Computed values

| compound | case | method | Si-N distance (bond to the leaving group) [Å] | magnitude of the imaginary frequency [cm-1] |
|---|---|---|---|---|
| the fourth transition state in the aqueous cleavage of the Si-N bond of SiF3-NHSi(NH2)3 (a cluster model of silicon nitride) by water | 3 further explicit waters, in pure water, associative path; at this point: Si-N breaks and H transfer | B3LYP-D4/C-PCM | 2.069 | 868 |